Calculated properties

We ran r²SCAN+U on triclinic LaFeO2(O2) (P-1, #2) and found that its magnetic moment per atom is 0.0 μB/atom.
We ran DFT (r2SCAN) on La2CuRhO6 (R-3) and found that its magnetic moment per atom is 0.2 μB/atom.
We ran DFT (r2SCAN) on orthorhombic Ca28Ga11 (Imm2, #44) and found that its magnetic moment per atom is 0.0 μB/atom.
When orthorhombic LiPaZrS4 (Imma, #74) is calculated with DFT (r2SCAN), the magnetic moment per atom is 0.3 μB/atom.
When orthorhombic K2LiTiAs2 (Ibam, #72) is calculated with r²SCAN+rVV10, the magnetic moment per atom is 0.0 μB/atom.
When tetragonal Hf2TiCu2Zn5 (P4/mbm, #127) is calculated with DFT (r2SCAN), the magnetic moment per atom is 0.1 μB/atom.
When Ca5Sn3 (I4/mcm) is calculated with DFT (r2SCAN), the magnetic moment per atom is 0.1 μB/atom.
We ran DFT (r2SCAN) on monoclinic Y4CuIn (C2/c, #15) and found that its magnetic moment per atom is 0.1 μB/atom.
We ran DFT (r2SCAN) on Ti3Sn (I4/mmm) and found that its magnetic moment per atom is 0.0 μB/atom.
When tetragonal Sr2CuF6 (I4/mmm, #139) is calculated with r²SCAN+U, the magnetic moment per atom is 0.0 μB/atom.
We ran DFT (r2SCAN) on cubic Zr2MnRh (Fm-3m, #225) and found that its magnetic moment per atom is 0.6 μB/atom.
When orthorhombic KCe2CuSe4 (Cmcm, #63) is calculated with r²SCAN+rVV10, the magnetic moment per atom is 0.0 μB/atom.
When monoclinic Ba2LaNpO6 (P2_1/c, #14) is calculated with DFT (r2SCAN), the magnetic moment per atom is 0.0 μB/atom.
When monoclinic C18H6Mn3O12 (P2_1/c, #14) is calculated with r²SCAN+rVV10, the magnetic moment per atom is 0.0 μB/atom.
We ran r²SCAN+rVV10 on hexagonal La2NiBeI (P-6m2, #187) and found that its magnetic moment per atom is 0.0 μB/atom.
We ran r²SCAN+U on Sr6FeTi3O14 (P4mm) and found that its magnetic moment per atom is 0.2 μB/atom.
We ran DFT (r2SCAN) on Y2MnO2Se2 (Cmc21) and found that its magnetic moment per atom is 0.0 μB/atom.
We ran DFT (r2SCAN) on monoclinic Ti8S3 (C2/m, #12) and found that its magnetic moment per atom is 0.0 μB/atom.
We ran DFT (r2SCAN) on monoclinic ZrRh2Pt8 (C2/m, #12) and found that its magnetic moment per atom is 0.2 μB/atom.
We ran DFT (r2SCAN) on tetragonal NbSiO4 (I4_1/amd, #141) and found that its magnetic moment per atom is 0.0 μB/atom.
We ran DFT (r2SCAN) on tetragonal V4Cr3Fe (P4/mmm, #123) and found that its magnetic moment per atom is 0.2 μB/atom.
When orthorhombic La2Ni9In (Cmmm, #65) is calculated with DFT (r2SCAN), the magnetic moment per atom is 0.2 μB/atom.
We ran r²SCAN+rVV10 on KCu2VBr8 (P-1) and found that its magnetic moment per atom is 0.0 μB/atom.
We ran DFT (r2SCAN) on tetragonal VPt6Ga (P4/mmm, #123) and found that its magnetic moment per atom is 0.0 μB/atom.